ZrTiN2 in C2/m
functional: PET-OMAD-S (machine-learned potential)
volume: 11 Å^3/atom

ZrCoZn in P-62m
functional: MACE-MPA-0 (machine-learned potential)
ΔH_f: -0.3 eV per atom

AuSb in Pnma, (010) surface plane, film thickness 7.6 Å
functional: DFT (PBEsol)
γ_surf: 0.7 J/m^2

SrAu2ZnSn in I-4m2, (100) surface plane, film thickness 4.4 Å
functional: DFT (r2SCAN)
average distance from each atom to its closest neighbor: 2.730 Å
distance between the top and bottom atomic planes of the slab: 3.287 Å
shortest nearest-neighbor distance: 2.577 Å

CsRbPdS2 in Imm2, neutral Li interstitial (Li(i)), 35-atom simulation cell, with respect to the elemental phases
functional: SevenNet-0 (machine-learned potential)
ΔE_f: -0.2 eV

Zn3S2Se in Cmc21, In-on-Zn substitution (In(Zn)) (site 3 of 3), In doping level: 8.33%
functional: DFT (PBEsol)
computed largest spacing between adjacent energy levels near the Fermi level: 1.279 eV
computed E_LUMO − E_HOMO: 0.000 eV

Ta5Nb3C2N2 in P3m1, Hf-on-Nb substitution (Hf(Nb)) (site 1 of 3), 1 out of 12
functional: DFT (PBEsol)
substitutional energy: -0.3 eV

Cd2In3AlO8 in R-3m, Sn-on-In substitution (Sn(In)), 1 out of 6
functional: r2SCAN+rVV10
substitutional energy: 0.6 eV